Calculated properties

- amorphous multicomponent oxide with In, Ga and Zn cations in a mole ratio of 3:2:1, In atom (bonded to 5 O; 3.36 Å from the defect) at an O vacancy holding two H (charge 0; as two H on metals; the missing O was bonded to 1 In, 1 Ga and 1 Zn; nearest metals Ga at 1.8 Å, Zn at 1.9 Å, In at 2.2 Å, Ga at 3.2 Å and Ga at 3.5 Å): DFT-r2SCAN (remark: not checked against measurements; a learned potential made the glass; with the core hole its sign may differ) initial-state chemical shift of the In 1s binding energy from its mean in the defect-free film 0.09 eV, initial-state In 1s core-level binding energy shift relative to the same atom in the defect-free structure 0.01 eV